Computed values

| compound | case | functional | remark | Al 2p3/2 BE shift from the substrate signal [eV] | Al 2p3/2 CLS in the initial-state approximation, relative to the substrate peak [eV] | relaxation contribution to the Al 2p3/2 chemical shift with respect to the substrate peak [eV] |
|---|---|---|---|---|---|---|
| amorphous Al2O3 with 7.2 OH per nm² | surface Al atom (bonded to 4 O; 3.0 Å below the adsorbate-free surface's top heavy atom) beside reacted Hf(NEtMe)4 (turned into C12H33HfN4 (with H from the slab, on O)), coverage 0.45 per nm² | r²SCAN ΔSCF on r²SCAN+rVV10 geometries | its lab check passed, but had no case like this; one small patch, and a learned potential made the glass; the surface is metastable, as it has a lower form; other products may be lower | 0.10 | -0.01 | 0.11 |